Computed values

Calculations on Pnma NdScO3(100) on Ia-3 La2O3(110) with r2SCAN+rVV10 with HSE06 band edges (remark: 4f levels left out) yield a ΔE_v (NdScO3 relative to La2O3) of -0.383 eV and a ΔE_c (NdScO3 relative to La2O3) of 0.826 eV.
Calculations on La2TiO5(001) (Pnma)/BaSiN2(010) (Cmce) with r2SCAN+rVV10 yield a work of separation per unit area of 0.709 J m-2, a shortest film–substrate distance of 2.65 Å and an interface dipole Δ of 0.901 eV.
With r2SCAN+rVV10, we obtain for Cm AlGa3N4(010) [wurtzite (11-20)] on I-42d CuInS2(103) a work of separation per unit area of 1.09 J m-2, a shortest film–substrate distance of 1.79 Å and an interface dipole Δ of -0.858 eV.
Calculations on Ge(111) (Fd-3m) covered by AgCuS(100) (Cmcm), coincidence cell 2 with r2SCAN+rVV10 with HSE06 band edges yield a ΔE_v (AgCuS relative to Ge) of -0.898 eV and a ΔE_c (AgCuS relative to Ge) of -0.440 eV.